Calculated properties

r2SCAN gives CaAc2Si2 [#127] a Re ε_r at 633 nm wavelength of 6.9 and an ε_2 at 633 nm of 23. r2SCAN shifted to the HSE06 gap gives ternary skutterudite Rh2Ge3Se3 [R-3] a theoretical offset of the absorption onset above the band gap of 0.10 eV, an energy at which direct absorption first reaches 10 per micrometre of 2.08 eV, an α at 589 nm (direct transitions only) of 11 per μm and a limiting efficiency of a 0.5-micrometre-thick solar cell based on the direct absorption spectrum of 28.3 %. r2SCAN+rVV10 predicts that PdTcI6 [C2/m] has a theoretical smallest direct band-gap energy E_g,dir of 0.54 eV and a theoretical SOC-corrected band gap of 0.39 eV. r2SCAN predicts that ordered RhSn0.25Si0.75 [#6] has a Rh–Si nearest-neighbor distance of 2.38 angstrom and a Rh–Sn nearest-neighbor distance of 2.60 angstrom. Experimentally, Mg3Sb2 (P-3m1) has a hole mass of 0.57 m_e (hexagonal, density-of-states). r2SCAN+rVV10 predicts that Mg3Sb2 [P-3m1] has an electron DOS mass m_de of 0.68 m_e, a conduction-band effective DOS at 300 K of 1.4e+19 per cm³, an energy of the next conduction band above the lowest one of 0.97 eV, a hole effective mass of 0.29 m_e, a hole DOS mass m_dh of 0.50 m_e and a N_V (300 K) of 8.8e+18 per cm³. r2SCAN predicts that Sr2ScTaO6 [#12] has a b-axis hole effective mass of 1.7 m_e, a hole effective mass along c of 1.7 m_e and a m_h* normal to the bc plane of 7.4 m_e. r2SCAN gives Cu3Au3Ga2 [R32] a V/N of 15 Å³ per atom. r2SCAN predicts that DyVO4 [#141] has a V_zz at the V nucleus of -4.14 ×10²¹ V/m², an asymmetry parameter η of the V EFG tensor of 0.00, a magnitude of the V quadrupole coupling constant of 5.21 MHz, a position of the highest-frequency peak in the vanadium NQR spectrum of 1.12 MHz, a V_zz at the O nucleus of 1.93 ×10²¹ V/m² and an asymmetry parameter η of the O EFG tensor of 0.71.